We ran HSE06 on a near-interface Ga vacancy, SiO2 on (1-100) GaN (distance from interface 2 into GaN = 6.2 Å, 4 bonds to N) (remark: one site in one model; shallow levels aren't counted; the defect moves or rebonds away from this site) and found that its stable charge state at the VBM of GaN is 3 e and its q (EF at GaN CBM) is -3 e.
When N on O's site near the interface of Al2SiO5 on GaN(0001) (0.8 Å into the amorphous Al2SiO5 from interface 1, the Ga face, (0001), of GaN against Al2SiO5, at a site bonded to 2 Al + 1 Ga) is calculated with TASK (remark: one site in one model; shallow levels aren't counted), the stable charge state at the VBM of GaN is 2 e and the q (EF at GaN CBM) is -1 e.